{"formula": "Na6MgAl4Si13O36", "sg": "#5", "xc": "derived from HSE06, and from the study of self-trapping (r2SCAN, with the carrier's self-interaction removed), with any spin-orbit correction", "calculated energy gap, corrected for any spin-orbit coupling, minus the depth of the self-trapped hole (STH) state measured from the VBM [eV]": 4.50}
{"formula": "PbTi2O6", "sg": "#60", "xc": "HSE06", "calculated bandgap [eV]": 3.4}
{"formula": "Nb6AlSb(211) slab", "sg": "#200", "xc": "r²SCAN", "surface energy γ [J m⁻²]": 2.0}
{"formula": "Zn8Ta7O24(AsO4)", "sg": "Cm", "xc": "r2SCANh", "net spin moment [μB/atom]": 0.0}